{"formula": "TiWB4", "sg": "Immm", "xc": "DFT-r2SCAN", "density [g/cm³]": 8.90, "cohesive energy [eV/atom]": 6.87, "states at Fermi level [per eV per atom]": 0.302}
{"formula": "Nb2CN", "sg": "R-3m", "xc": "DFT-PBE", "density [g/cm³]": 7.90, "energy above competing phases [meV/atom]": 56, "cohesive energy [eV/atom]": 7.58, "states at Fermi level [per eV per atom]": 0.31}
{"formula": "La2O2Se", "sg": "P-3m1", "xc": "DFT-r2SCAN", "density [g/cm³]": 6.21, "energy above competing phases [meV/atom]": -117, "cohesive energy [eV/atom]": 6.61}
{"formula": "LaTbAl4", "sg": "F-43m", "xc": "DFT-r2SCAN", "density [g/cm³]": 5.27, "energy above competing phases [meV/atom]": 23, "states at Fermi level [per eV per atom]": 0.79}
{"formula": "Cs3C8", "sg": "P-6m2", "xc": "r²SCAN+rVV10", "density [g/cm³]": 2.49, "energy above competing phases [meV/atom]": 21, "cohesive energy [eV/atom]": 5.87, "states at Fermi level [per eV per atom]": 0.44}
{"formula": "NaCaAs", "sg": "P4/nmm", "xc": "DFT-r2SCAN", "density [g/cm³]": 3.11, "energy above competing phases [meV/atom]": 28, "cohesive energy [eV/atom]": 3.03}
{"formula": "scheelite ErVO4", "xc": "DFT-r2SCAN", "density [g/cm³]": 6.80, "energy above competing phases [meV/atom]": 23}
{"formula": "Ba2Ca(O2)3", "sg": "Immm", "xc": "r²SCAN+rVV10", "density [g/cm³]": 5.13, "energy above competing phases [meV/atom]": 66, "cohesive energy [eV/atom]": 4.76}
{"formula": "Pt2Br3Cl", "sg": "P21", "xc": "DFT-r2SCAN", "density [g/cm³]": 6.58, "energy above competing phases [meV/atom]": 20, "cohesive energy [eV/atom]": 3.14}
{"formula": "Li3Ba3Cu2P2", "sg": "R3m", "xc": "DFT-r2SCAN", "density [g/cm³]": 4.15, "energy above competing phases [meV/atom]": 48, "cohesive energy [eV/atom]": 3.17, "states at Fermi level [per eV per atom]": 0.20}
{"formula": "AcOF", "sg": "R-3m", "xc": "r²SCAN+rVV10", "density [g/cm³]": 8.26, "energy above competing phases [meV/atom]": -55, "cohesive energy [eV/atom]": 6.70, "measured": "AcOF (Fm-3m): density = 8.28 g/cm³ (298 K)"}
{"formula": "GaSbO4", "sg": "P2/c", "xc": "DFT-r2SCAN", "density [g/cm³]": 6.69, "energy above competing phases [meV/atom]": 17, "cohesive energy [eV/atom]": 4.57, "measured": "GaSbO4 (rutile, P42/mnm): density = 6.54 g/cm³"}
{"formula": "Ni2GaAlSi", "sg": "P3m1", "xc": "DFT-r2SCAN", "density [g/cm³]": 6.22, "energy above competing phases [meV/atom]": 12, "cohesive energy [eV/atom]": 4.58, "states at Fermi level [per eV per atom]": 0.24}
{"formula": "BaCuSb", "sg": "P4/nmm", "xc": "DFT-r2SCAN", "density [g/cm³]": 6.23, "energy above competing phases [meV/atom]": 107, "cohesive energy [eV/atom]": 3.56, "states at Fermi level [per eV per atom]": 0.12}
{"formula": "Ir7Al", "sg": "P4/mmm", "xc": "DFT-r2SCAN", "density [g/cm³]": 20.15, "cohesive energy [eV/atom]": 6.89, "states at Fermi level [per eV per atom]": 0.649}
{"formula": "ScAlO3 perovskite", "sg": "Pnma", "xc": "DFT-r2SCAN", "density [g/cm³]": 4.29, "energy above competing phases [meV/atom]": 14, "cohesive energy [eV/atom]": 6.80, "measured": "density = 4.28 g/cm³ (perovskite)"}